Simulation summary

r²SCAN gives YCuW2O8 (space group P-1) an E_f of -2.47 eV/atom.

HSE gives LuIrAl (space group P-62m) (remark: doubtful: it includes the strain energy of another functional's geometry) an E_f of -1.04 eV/atom.

SevenNet-0+D3(BJ) (machine-learned potential) gives Ga3Al5P5As3 (space group Cm) an E_f of -0.48 eV/atom.

optPBE-vdW predicts that RuPd3SiGe3 (space group Pm) has an E_f of -0.38 eV/atom.